Calculated properties

A Si atom (in H2ISi; bonded to 2 H and I, and to Si of the surface) of reacted SiH2I2 (split into H2ISi (on Si) and I (on Si)) on bare (100)-oriented silicon surface with asymmetric dimers in a primitive (2×2) pattern (adsorption density 0.85 nm⁻²) was studied in r2SCAN ΔSCF on r2SCAN+rVV10 geometries (remark: its lab check passed, but had no case like this; other products may be lower; less sure, as electrons probably drifted into a level that the hole pulls down), where its Si 2p3/2 binding energy (referenced to the vacuum level of the adsorbate-free surface, calibrated to one measured line) equals 106.06 eV, its Si 2p3/2 binding energy shift relative to the substrate peak equals 1.82 eV and its final-state (screening) contribution to the Si 2p3/2 binding energy shift from the substrate line equals 0.62 eV.